At the HSE06 (partly with r2SCAN force constants) + T-matrix and Boltzmann transport level, S on Si's site in diamond cubic Si in Fd-3m (neutral) (remark: the same calculation in r2SCAN missed its lab check; rough, as its electronic state depends on the k-points; the force constants are rough) shows a defect concentration for a 10% reduction in lattice thermal conductivity at 300 K of 2.1e+18 cm⁻³ and a defect concentration for a 50% reduction in lattice thermal conductivity at 300 K of 4e+19 cm⁻³.
At the PBEsol (partly with r2SCAN force constants) + T-matrix and Boltzmann transport level, a Mn dopant on a C site in 4H-silicon carbide (4H phase, quasicubic C site, +1 charge state, spin moment 2 μB, Mn displaced into an interstitial–vacancy-like configuration, without scattering by free carriers, direction-averaged) (remark: the same calculation in r2SCAN missed its lab check on dopants that give free carriers; the defect's scattering is probably a little low; leaves out scattering by the defect's spin or reorientation; from a small supercell, whose images affect the defect strongly) shows a defect concentration for a 10% reduction in lattice thermal conductivity at 300 K of 1.4e+18 cm⁻³ and a defect concentration for a 50% reduction in lattice thermal conductivity at 300 K of 3e+19 cm⁻³.
At the PBEsol (partly with r2SCAN force constants) + T-matrix and Boltzmann transport level, Cd_In in cubic indium(III) arsenide in F-43m (defects of charge -1, ignoring scattering from mobile carriers) (remark: the same calculation in r2SCAN missed its lab check on dopants that give free carriers; the defect's scattering is probably a little low; the host's gap nearly or wholly closes in this functional) shows a defect concentration for a 10% reduction in lattice thermal conductivity at 300 K of 5.4e+19 cm⁻³.
According to PBEsol (partly with r2SCAN force constants) + T-matrix and Boltzmann transport, Rh_Si in zinc blende GeSi (ordered cell, neutral defect with 1 unpaired spin) (remark: the same calculation in r2SCAN missed its lab check; leaves out scattering by the defect's spin or reorientation; rough, as its electronic state depends on the k-points; the real, disordered material conducts heat much less well) has a defect concentration for a 10% reduction in lattice thermal conductivity at 300 K of 6.8e+17 cm⁻³ and a defect concentration for a 50% reduction in lattice thermal conductivity at 300 K of 1.6e+19 cm⁻³.